Calculated properties

PBEsol on HSE06 geometries predicts that a nearest-neighbor F_O–Ti_Hf pair in polar orthorhombic HfO2 in Pca21, #29 (charge 0, spin 1/2, on the O site with 3 Hf at a mean 2.10 Å, about C1 symmetry, nucleus: Hf with 7 O at 2.04 to 2.23 Å, 3.33 Å from the atom with the most spin) (remark: the electron may be partly the host's own) has a net spin on the atom (in its Voronoi cell) of 0.007 electrons.